Simulation summary

compound, system, theory, remark, result
gas-phase reaction Mo(OH)⁻ → Mo⁻ + OH, -, ωB97M-V//ωB97X-D3(BJ), not checked against measurements, dissociation energy (T = 0 K) 3.74 eV
c-In2O3, "(N_O–Ga_In) defect complex, charge -1, on the In site with 6 O at 2.18 Å, atom: In with 1 N at 2.16 Å and 5 O at 2.16 to 2.29 Å, 2.2 Å from the defect", PBEsol ΔSCF on r²SCAN geometries, "such values missed their lab check, which had only other elements", In 3d XPS chemical shift vs. the equivalent site in the defect-free crystal -0.64 eV; In 3d BE shift referenced to the mean over In sites in the pristine host -0.63 eV
HNEt2 adsorbed on amorphous SiO2 with 4.1 OH per nm², "coverage 0.69 per nm², reacted: C4H12N (with H from the surface, unbound)", ωB97M-V//r²SCAN+rVV10, "the same calculation in r2SCAN+rVV10 missed its lab check; one small patch, and a learned potential made the glass; the surface is metastable, as it has a lower form; other products may be lower", "adsorption energy with surface reaction, referenced to the gas-phase molecule (exothermic negative) -1.25 eV"
aqueous cleavage of the Ti-N bond of Ti(NH2)3-NHTi(NH2)3 (a cluster model of a nitrogen-rich nitride of Ti) by HF, "3 additional explicit H₂O, etchant at 1 mol L⁻¹, path starting with binding of the new group at the metal center", ωB97M-V/SMD//B3LYP-D4, "this method missed its lab check; includes the metal's uptake of water; the metal may hold too few waters; forms with a further bridge, which can be much lower, were left out", "electronic energy of the reactant complex relative to the isolated reactants -494.6 kJ/mol; Eel(TS1, Ti-F formation) − Eel(separated reactants) -494.1 kJ/mol; electronic energy of the intermediate (bond intact, new non-water ligand on the metal) relative to separated reactants -522.1 kJ/mol; TS2 electronic energy (Ti-N bond breaks, vs. free reactants) -491.3 kJ/mol; ΔE_elec of the product complex vs. separated reactants -513.9 kJ/mol"
clean Ru(0001) surface, "reaction HfCp2Cl2 → C10H9Cl2Hf* + H* (by C-H scission; HfCp2Cl2 = dichlorobis(cyclopentadienyl)hafnium), in-plane cell area 1.01 nm², pressure of the gas 10 Pa", transition-state theory on rev-vdW-DF2//r²SCAN+rVV10, this method missed its lab check on sticking probabilities; a higher saddle may lie on the way; a lower path may exist; other bonds change too; with estimated vibrations, log10 of the reverse rate constant in s⁻¹ at 250 °C 8.5; log10 of the reaction probability per surface collision at 250 °C 0.0
an O vacancy near the interface of amorphous HfO2 on amorphous InGa3Zn2O8, "5.0 Å into the amorphous InGa3Zn2O8 from interface 1, at a site bonded to 2 Ga + 1 Zn", HSE06, one site in one model; a metastable level; the glass itself may hold the carrier; this method missed its lab check, "unrelaxed trap level (+1 → 0, initial-state geometry) above the valence band top of amorphous InGa3Zn2O8 3.46 eV; E_rel (q: +1 → 0, after the vertical transition) 0.94 eV; unrelaxed trap level (0 → +1, initial-state geometry) above the valence band top of amorphous InGa3Zn2O8 1.10 eV; E_rel (q: 0 → +1, after the vertical transition) 1.42 eV; mass-weighted distortion ΔQ (+1/0) 6.7 amu^½ Å"
the reaction Si2H6* → 2 SiH3* on Mo(110) precovered with 2.9 (CH3)3CN per nm², 1.75 nm² cell, r²SCAN+rVV10//rev-vdW-DF2, not checked against measurements; it may split as it lands; an adsorbed state may be short-lived, "surface reaction energy ΔE, each adsorbate in its own cell -4.31 eV"
gaseous TiF3(NH3), name: amminetrifluorotitanium, ωB97X-D3(BJ), -, minimum Ti–F distance between central atom and ligand 1.808 angstrom; largest Ti–F separation between centre and ligand 1.850 angstrom; interatomic distance d(Ti-N) 2.193 angstrom; smallest fluorine–titanium–fluorine angle 113 deg; widest angle at titanium between two Ti–F bonds 130 deg; minimum F-Ti-N angle 89 deg
atomic I adsorbed on N-terminated ε-TaN(10-11), -, optB88-vdW//rev-vdW-DF2, the same calculation in rev-vdW-DF2 missed its lab check, binding energy to the surface (negative if bound) -3.82 eV; ΔEf [HI(g)/H2(g) reference] -2.74 eV
interstitial H in a non-crystalline In-Ga-Zn mixed oxide (In:Ga:Zn = 10:1:1 by moles of metal), "charge state -1, hydroxyl group, O–In bonds 2.20 and 2.37 Å, O–Zn bond 2.30 Å, nearest H···O contact 2.02 Å", r2SCAN, a learned potential made the glass; this method's wavenumbers just missed their lab check, harmonic wavenumber of the O–H stretching mode 3527 cm⁻¹; O-H bond length 0.976 angstrom; net atomic charge of H from Bader analysis 0.59 e
"amorphous mixed oxide of indium, gallium and zinc in the atomic proportions 4:2:3", "O atom (neighbours Zn at 2.06 Å (which has 4 O), In at 2.14 Å (6 O), In at 2.15 Å (6 O), In at 2.20 Å (5 O)), non-defective cell, melt-quench realization 1", LAK ΔSCF on r²SCAN geometries, not checked against measurements; a learned potential made the glass, ΔBE(O 1s) relative to the O mean in the defect-free film 0.08 eV
an adlayer of NO on Sc/Si-terminated ScSi(010) (axes c < a < b), 1.16 nm² cell, harmonic free energies on rev-vdW-DF2, "not checked against measurements; rough, and ignores reactions; a lower bound, as no denser layer was counted", "equilibrium θ under NO (10 Pa, 200 °C) 8.6 per nm²; equilibrium θ under NO (10 Pa, 300 °C) 8.6 per nm²; equilibrium θ under NO (10 Pa, 400 °C) 8.6 per nm²"
C54 TiSi2(001)-on-C54 TiSi2(001) contact with 11.9 × 10¹⁴ atoms cm⁻² of interfacial nitrogen, "bottom → top, 0° between close-packed rows, axes a < b < c", PBEsol, the same calculation in r2SCAN missed its lab check; an idealized interface; the parted faces rebuild, work of separation W_sep at the weakest plane 1.92 J m⁻²
reaction AlCpI2* → AlI2* + (Cp)* on Al-terminated θ-CuAl2(001), -, r²SCAN+rVV10//rev-vdW-DF2, the same calculation in rev-vdW-DF2 missed its lab check; an adsorbate has partly split, "ETS − EIS, with the adsorbed reactant as initial state 0.53 eV"
perovskite SrTiO3 with 1 Al for Ti and 1 interstitial H in 4 formula units, "lowest arrangement found, stress-free, space group P1, pseudocubic axes a ≤ b ≤ c", PBEsol on r²SCAN+rVV10 geometries, this method missed its lab check, "clamped-ion permittivity ε∞,a 5.28; optical dielectric constant along the b axis 5.46; optical permittivity ε∞ along c 5.21"
silicon (100)-(2×1) surface with one OH group and one hydrogen atom per dimer and the groups lined up on one side of the row, "band of the O-H stretch of hydrogen-bonded OH bonded to Si (one mode per cell) at the reacting site after the step O-H* + Hf(NEtMe)4 → O-Hf(NEtMe)3* + HNEtMe, 1.2 nm² per periodic cell", r²SCAN+rVV10, "not checked against measurements; this method's intensities are noisy on Si and Ge, and weak ones by twofold or more; the product may have lower forms", "integrated IR absorption intensity per cell, polarised along the surface normal 320 km/mol"